Calculated properties

Task: estimate the PBEsol + harmonic transition-state theory on rescaled r²SCAN geometries and vibrations result for B migration by the interstitial mechanism in Ti2AlN (space group P63/mmc) (in the slowest direction, along [001]) (remark: not checked against measurements).
Answer: log10 diffusivity (m²/s, T = 100 °C) -68.4, log10 diffusivity (m²/s, T = 400 °C) -40.3, log10 diffusivity (m²/s, T = 800 °C) -27.4, activation energy for diffusion from the Arrhenius slope at 400 °C 4.65 eV and common logarithm of the diffusion frequency factor D₀ in m²/s at 400 °C -5.5